Computed values

At the r2SCAN+rVV10 level, the reaction SiHCl3(g) → SiCl3* + H* (dissociative adsorption) at two neighbouring top atoms (bare Si and bare Si) on H-terminated Si(111) except at the reaction site (surface supercell of 1.15 nm²) shows a transition-state interatomic distance of the Si–Si bond made in the reaction of 3.00 Å, a d(H–Si) at the TS (bond formed) of 2.14 Å, a transition-state interatomic distance of the Si–H bond broken in the reaction of 1.56 Å and a lower-bound estimate of the transition structure's imaginary frequency of 360 1/cm.